1. NiSi (Pnma), sulfur at an interstitial site, most stable site, S takes a site of Ni and pushes that atom out, S next to 2 Ni and 4 Si, host Ni displaced off the lattice sites, S taken from H2S with release of H2: r2SCAN (remark: not checked against measurements) solution energy (without zero-point energy) 3.78 eV, solution energy (with zero-point energy) 3.70 eV
2. interstitial Al atom in a-SiO2 with an OH:Si ratio of 1:6, mean over the most stable site of each cell: PBEsol on r²SCAN geometries (remark: not checked against measurements; the glass is a bond-switching model) transition level above valence band (+3/+1) 0.76 eV
3. amorphous oxide with a metal composition of In:Ga:Zn = 2:3:1, O atom (bonded to 1 In, 1 Ga and 2 Zn; to 1 In, 1 Ga and 1 Zn without the defect; 2.86 Å from the defect) at interstitial H (charge -1; as a hydroxyl; nearest metals Zn at 2.4 Å, In at 2.5 Å, In at 2.5 Å, In at 2.6 Å and In at 2.9 Å): r2SCAN (remark: not checked against measurements; a learned potential made the glass; metals trap two of the electrons, and in HSE06 such forms are almost never as stable as charge +1; includes a lasting rearrangement of the glass; without the cell's charged background, about 0.2 eV higher per unit of positive charge; with the core hole its sign may differ) initial-state O 1s binding-energy shift (relative to its element's mean in the defect-free film) -0.09 eV, initial-state O 1s binding-energy shift (relative to the same atom without the defect) -0.26 eV
4. MgF2(110), reaction Mg(TMEDA)* + 2 F* → Mg vacancy + MgF2(TMEDA)(g) (TMEDA = tetramethylethylenediamine) at a top Mg atom (originally bonded to 5 F), 1.58 nm² cell: ωB97M-V//r²SCAN+rVV10 (remark: not checked against measurements) desorption energy of the etch product 5.98 eV